Calculated properties

OFR2 predicts that TiRu₃RhAl₃ [Amm2] has an electronic DOS in a window of about ±0.2 eV centered on the Fermi energy of 0.484 states/eV per atom.
HSE06 gives Ta3Sn [Pm-3n] (-3.6% biaxial strain in the (001) plane) an electronic DOS in a window of about ±0.2 eV centered on the Fermi energy of 0.709 states/eV per atom, a strain-induced change in total energy of 63.95 meV/atom and an average in-plane stress (tensile positive) of -15.28 GPa.
optB88-vdW predicts that TaCu₃ [P-6m2] has an electronic DOS in a window of about ±0.2 eV centered on the Fermi energy of 0.505 states/eV per atom and an average Fermi velocity of 5.680 10⁵ m/s.
r²SCAN predicts that CaYRh₂ [P4/mmm] (remark: doubtful) has an electronic DOS in a window of about ±0.2 eV centered on the Fermi energy of 0.405 states/eV per atom and an average Fermi velocity of 6.401 10⁵ m/s.
r²SCAN+SOC gives Mg2NbIn [P4/mmm] an electronic DOS in a window of about ±0.2 eV centered on the Fermi energy of 0.356 states/eV per atom and an average Fermi velocity of 4.477 10⁵ m/s.
optB88-vdW gives SnTi₂Se₆ [C2/m] an electronic DOS in a window of about ±0.2 eV centered on the Fermi energy of 0.268 states/eV per atom.
WC predicts that NbO (niobium(II) oxide) [P4/nmm] (on the lattice of VO) has an electronic DOS in a window of about ±0.2 eV centered on the Fermi energy of 0.355 states/eV per atom and an average Fermi velocity of 6.951 10⁵ m/s.
rev-vdW-DF2 gives Ta₅Zr [Cmmm] an electronic DOS in a window of about ±0.2 eV centered on the Fermi energy of 1.528 states/eV per atom.